Computed values

ordered PtSe0.5S0.5 [#69] (uniaxial strain ε = -2.25% along [100]) was studied in DFT-PBEsol, where its energy relative to the unstrained structure equals 4.021 meV per atom and its uniaxial stress (tension positive) equals -2.862 GPa.
Within PET-OMat-S (machine-learned potential), Ga3P2Sb [I-4m2] (+1.6% biaxial strain in the (001) plane) is found to have an energy relative to the unstrained structure of 3.592 meV per atom and an average in-plane normal stress (+ tensile, − compressive) of 1.477 GPa.
Au3RbSi [#160] (+1% isotropic strain within the (11-20) plane) was studied in DFT (r2SCAN), where its energy relative to the unstrained structure equals 1.368 meV per atom and its average in-plane normal stress (+ tensile, − compressive) equals 0.925 GPa.
LiO [P-62m] (+1% uniaxial strain along [1-100]) was studied in DFT-PBEsol, where its energy relative to the unstrained structure equals 0.251 meV per atom and its uniaxial stress (tension positive) equals 1.554 GPa.